First-principles data

Calculations on the reaction GaH* + F* + SiH4(g) → GaH2* + SiH3F(g) at a top Ga atom (originally bonded to 5 F) on GaF₃(011̄2), fivefold site (2.01 nm^2 surface supercell) with ωB97M-V//r2SCAN+rVV10 (remark: not checked against measurements; a state may be metastable) yield a reaction energy of the ligand's uptake of 0.19 eV.
Calculations on the reaction Al(CF3COO)* + F* + CF3COOH(g) → Al(CF3COO)2* + HF(g) at a top Al atom (originally bonded to 5 F) on fivefold-coordinated site on the α-AlF₃ (011̄2) surface (1.92 nm^2 surface supercell) with rev-vdW-DF2//r2SCAN+rVV10 (remark: not checked against measurements; a state may be metastable) yield a reaction energy of the ligand's uptake of 0.38 eV.
With RPBE//r2SCAN+rVV10, we obtain for the reaction Sn* + N2H4(g) → Sn(N2H4)* at a top Sn atom (originally bonded to 5 O and 1 F) on fluorinated rutile SnO2(110), with 9.3 F per nm² (1.29 nm² cell) (remark: not checked against measurements; a state may be metastable; sensitive to the slab's thickness) a reaction energy of the ligand's uptake of -0.24 eV.
Calculations on the reaction Ga* + F* + CF3COOH(g) → Ga(CF3COO)* + HF(g) at a top Ga atom (originally bonded to 3 F and 2 O) on fluorinated β-Ga₂O₃(010) with 11.6×10¹⁴ F/cm² (1.37 nm^2 surface supercell) with ωB97M-V//r2SCAN+rVV10 (remark: not checked against measurements; the surface is metastable, as it has a lower form) yield a reaction energy of the ligand's uptake of -1.01 eV.
Calculations on the reaction Ti(Me2amd)* + H(Me2amd)(g) → Ti(Me2amd)2* + H* (on O) (Me2amd = N,N'-dimethylacetamidinate) at a top Ti atom (originally bonded to 5 O) on bare rutile TiO2(110) (1.15 nm² cell) with RPBE//r2SCAN+rVV10 (remark: not checked against measurements; a state may be metastable; crowded by its periodic images; sensitive to the slab's thickness) yield a reaction energy of the ligand's uptake of 1.71 eV.
Calculations on the reaction Co* + Cl* + HCOOH(g) → Co(HCOO)* + HCl(g) at the added Co atom (originally bonded to 4 Cl) on (101̄4) surface of CoCl₂ with one extra CoCl₂ unit (1.49 nm^2 surface supercell) with HSE06-D3(BJ)//r2SCAN+rVV10 (remark: not checked against measurements) yield a reaction energy of the ligand's uptake of -0.08 eV.
With HSE06-D3(BJ)//r2SCAN+rVV10, we obtain for the reaction La* + Cl* + CF3COOH(g) → La(CF3COO)* + HCl(g) at a top La atom (originally bonded to 8 Cl) on (101̄0) LaCl₃ (1.96 nm^2 surface supercell) (remark: not checked against measurements) a reaction energy of the ligand's uptake of -0.34 eV.
Calculations on the reaction Hf(dmae)2* + F* + Hdmae(g) → Hf(dmae)3* + HF(g) (dmae = 2-dimethylaminoethoxide) at a top Hf atom (originally bonded to 6 F) on (100) HfF₄ (1.52 nm^2 surface supercell) with RPBE//r2SCAN+rVV10 (remark: not checked against measurements; a state may be metastable) yield a reaction energy of the ligand's uptake of 1.70 eV.